Computed values

## Si (Fd-3m), Al on Si's site at the 90° Shockley partial, Burgers vector 1/6⟨112⟩, line along ⟨110⟩, glide plane (111), core structure: glide set, with the single-period reconstruction, one defect per 15.4 Å of line
r²SCAN results
distance between aluminum and its closest atom in the bulk, charge -1: 2.41 Å
Lowdin charge of Al, bulk defect in charge state -1: 0.04 e